Computed values

rock-salt HfN [No. 225] | LDA | density of electronic states g(E) within roughly 0.2 eV on either side of the Fermi level: 0.294 states/eV per atom | Fermi velocity averaged over the Fermi surface: 11.18 10⁵ m/s | Voigt–Reuss–Hill shear modulus: 177.9 GPa | E_VRH: 447.9 GPa | elastic stiffness constant C11: 691.8 GPa | elastic stiffness constant C12: 118.8 GPa; vs lab value: shear modulus 174 GPa (rock salt), Young's modulus 411 GPa (rock salt), C11 679 GPa (rock salt), C12 119 GPa (rock salt)